Calculations on the surface step with line direction [001] on the (110) plane of Rh in Fm-3m (not reconstructed, height of one monolayer) with LDA on rescaled PBEsol geometries (remark: the same calculation in r2SCAN+rVV10 missed its lab check; not converged with the slab's thickness or the k-mesh; sensitive to numerical error, as the lowest step costs so little) yield a step energy ratio β/β_[1-10] (per unit length) of 304.81.